Compound	Functional	Distance to the nearest Se atom (at the easiest hop's saddle) [Å]	Height above the clean surface's outermost atom (at the easiest hop's saddle) [Å]	Bader charge (at the easiest hop's saddle) [e]	Magnitude of its Hirshfeld spin moment (at the easiest hop's saddle) [μB]
single Pb atom adsorbed on monolayer MoSe$_2$	r2SCAN+rVV10	2.92	2.43	0.45	1.04